Calculated properties

Calculations on the (010) surface of TiMoPt2Ni2 in Cm (8.2 Å film) with LDA yield an electronic DOS in a window of about ±0.2 eV centered on the Fermi energy of 0.851 states/eV per atom. With PBEsol, we obtain for tetragonal Nb₂TaCN₂ in I4mm an electronic DOS in a window of about ±0.2 eV centered on the Fermi energy of 0.450 states/eV per atom. Calculations on orthorhombic PtPdGeSi (100) in Pmn2₁ (film thickness 7.2 Å) with r²SCAN yield an electronic DOS in a window of about ±0.2 eV centered on the Fermi energy of 0.372 states/eV per atom. Calculations on trigonal RhPd₂ in P3̄m1 with PBE yield an electronic DOS in a window of about ±0.2 eV centered on the Fermi energy of 2.007 states/eV per atom and an avg. Fermi velocity v_F of 2.811 10⁵ m/s. Calculations on delta′-NbN in P6₃/mmc with vdW-DF-cx yield an electronic DOS in a window of about ±0.2 eV centered on the Fermi energy of 0.206 states/eV per atom and an avg. Fermi velocity v_F of 4.529 10⁵ m/s. With PBE, we obtain for tetragonal YPbPS (110) in P4/mmm (film thickness 11.6 Å) (remark: doubtful) an electronic DOS in a window of about ±0.2 eV centered on the Fermi energy of 0.073 states/eV per atom. With PBE, we obtain for hexagonal LaPd₂Zn (101̄0) in P6₃/mmc (film thickness 7.6 Å) an electronic DOS in a window of about ±0.2 eV centered on the Fermi energy of 0.559 states/eV per atom. With r2SCAN+rVV10, we obtain for orthorhombic Ti₃Sn (001) in Cmcm (film thickness 4.7 Å) an electronic DOS in a window of about ±0.2 eV centered on the Fermi energy of 1.774 states/eV per atom. Calculations on monoclinic AlCu (001) in C2/m (film thickness 21.6 Å) with PBE yield an electronic DOS in a window of about ±0.2 eV centered on the Fermi energy of 0.308 states/eV per atom. Calculations on hexagonal close-packed Y (101̄1) (film thickness 13.6 Å) with r²SCAN yield an electronic DOS in a window of about ±0.2 eV centered on the Fermi energy of 1.994 states/eV per atom. Calculations on rhombohedral Si₂CGe in R3m with PBEsol yield an electronic DOS in a window of about ±0.2 eV centered on the Fermi energy of 0.241 states/eV per atom and an avg. Fermi velocity v_F of 8.307 10⁵ m/s. Calculations on cubic Mg₂ZnPd (110) in Fm3̄m (film thickness 6.9 Å) with PBE yield an electronic DOS in a window of about ±0.2 eV centered on the Fermi energy of 0.426 states/eV per atom. With PBE, we obtain for orthorhombic ZrTiSi₄ (110) in F222 (film thickness 8.5 Å) an electronic DOS in a window of about ±0.2 eV centered on the Fermi energy of 0.606 states/eV per atom. Calculations on gray antimony (Sb) with WC (remark: doubtful) yield an electronic DOS in a window of about ±0.2 eV centered on the Fermi energy of 0.085 states/eV per atom. Calculations on rhombohedral Mn₂STe (112̄0) in R3m (film thickness 6.3 Å) with PBE yield an electronic DOS in a window of about ±0.2 eV centered on the Fermi energy of 0.474 states/eV per atom, a spin polarization around the Fermi energy of 71.48 % and a largest local spin magnetic moment μ_spin of 4.312 μ_B. Calculations on the (111) surface of fluorite-type CoSi2 in Fm-3m (6.1 Å film) with PBEsol yield an electronic DOS in a window of about ±0.2 eV centered on the Fermi energy of 0.567 states/eV per atom. Calculations on MnP-type CrP with LDA yield an electronic DOS in a window of about ±0.2 eV centered on the Fermi energy of 0.819 states/eV per atom. Calculations on the (100) surface of Sn3Ge2 in P4/mbm (12.0 Å film) with WC yield an electronic DOS in a window of about ±0.2 eV centered on the Fermi energy of 0.452 states/eV per atom. Calculations on monoclinic PdNiSi₂ (001) in P2₁/m (film thickness 11.7 Å) with PBE yield an electronic DOS in a window of about ±0.2 eV centered on the Fermi energy of 0.434 states/eV per atom. Calculations on tetragonal Ru₃Ga (100) in I4/mmm (film thickness 7.4 Å) with rev-vdW-DF2 yield an electronic DOS in a window of about ±0.2 eV centered on the Fermi energy of 1.425 states/eV per atom. Calculations on a (112̄0) thin film of MoN (slab thickness of about 9 Å) with r²SCAN yield an electronic DOS in a window of about ±0.2 eV centered on the Fermi energy of 0.558 states/eV per atom. With PBEsol, we obtain for tetragonal MnFe₂Co (110) in P4mm (film thickness 4.0 Å) an electronic DOS in a window of about ±0.2 eV centered on the Fermi energy of 1.079 states/eV per atom, a spin polarization around the Fermi energy of -54.24 % and a largest local spin magnetic moment μ_spin of 3.657 μ_B. Calculations on RhGe in Pnma with PBEsol yield an electronic DOS in a window of about ±0.2 eV centered on the Fermi energy of 0.444 states/eV per atom. With r²SCAN, we obtain for orthorhombic Ta₂AsP (100) in Imm2 (film thickness 8.4 Å) an electronic DOS in a window of about ±0.2 eV centered on the Fermi energy of 0.492 states/eV per atom.